{"compound": "Mg7In5", "space_group": "#12", "method": "r2SCAN", "elastic modulus c11 [GPa]": 69.2, "elastic modulus c12 [GPa]": 37.9, "elastic modulus c13 [GPa]": 33.3, "elastic modulus c22 [GPa]": 53.7, "elastic modulus c23 [GPa]": 36.8, "elastic modulus c33 [GPa]": 62.4}
{"compound": "Cu2ZnGeTe4", "space_group": "#121", "method": "r2SCAN+rVV10", "elastic modulus c11 [GPa]": 79.5, "elastic modulus c12 [GPa]": 45.1, "elastic modulus c13 [GPa]": 46.4, "elastic modulus c33 [GPa]": 79.0, "elastic modulus c44 [GPa]": 36.5, "elastic modulus c66 [GPa]": 34.8}
{"compound": "ZnCoO3", "space_group": "#2", "method": "r2SCAN+U", "elastic modulus c44 [GPa]": 44.5, "elastic modulus c55 [GPa]": 35.2, "elastic modulus c66 [GPa]": 104, "elastic modulus c14 [GPa]": -25.6, "elastic modulus c15 [GPa]": -3.7, "elastic modulus c16 [GPa]": -8.2}
{"compound": "CoS", "space_group": "P63/m", "method": "r2SCAN", "elastic modulus c11 [GPa]": 57.7, "elastic modulus c12 [GPa]": 8.2, "elastic modulus c13 [GPa]": 7.0, "elastic modulus c33 [GPa]": 69.8, "elastic modulus c44 [GPa]": 24.1}